DFT results

r2SCAN gives an O atom (bonded to 1 In and 2 Ga; 3.79 Å from the defect) at an O vacancy (charge 0; the missing O was bonded to 3 In and 1 Ga; nearest metals Ga at 1.8 Å, In at 2.0 Å, In at 2.3 Å, In at 2.6 Å and Ga at 3.6 Å) in amorphous form of InGaZnO$_4$ (remark: such values missed their lab check; a learned potential made the glass; it may ionize in a larger cell) a quadrupole coupling C_Q of ¹⁷O of 5.43 MHz and a field-gradient asymmetry η of 0.34.